vdW-DF3-opt2 predicts that hexagonal BaNi3 intermetallic (P63/mmc) has a density of electronic states g(E) within roughly 0.2 eV on either side of the Fermi level of 0.951 states/eV per atom.

HISS gives a substitutional chromium impurity at the iron site (4-fold site) in rhombohedral H3Fe2O3Cl (R-3m) (1 in 8) a calculated max. energy gap near E_F of 4.390 eV, a calculated energy gap between occupied and unoccupied states of 4.390 eV, a net μ_spin per cell of 32 μ_B and a largest local magnetic moment (spin contribution) of 3.621 μ_B.